Simulation summary

- TlCuHfSe3 (Cmcm, No. 63): r²SCAN shear modulus 24.0 GPa, Young's modulus 60.4 GPa, Poisson ratio 0.26, density 7.91 g/cm³, hydrostatic bulk modulus 39.0 GPa, universal anisotropy index 1.6
- LaY4Pd5 (P4/mmm): r²SCAN nearest neighbours (Y–Pd) 2.98 Å, nearest neighbours (La–Pd) 3.22 Å
- RbScSnCl6 (P312, No. 149): r2SCAN+rVV10 nearest neighbours (Sc–Cl) 2.50 Å, nearest neighbours (Sn–Cl) 2.82 Å, nearest neighbours (Rb–Cl) 3.23 Å
- YIrZn2 (Pnma): r²SCAN formation energy -0.58 eV/atom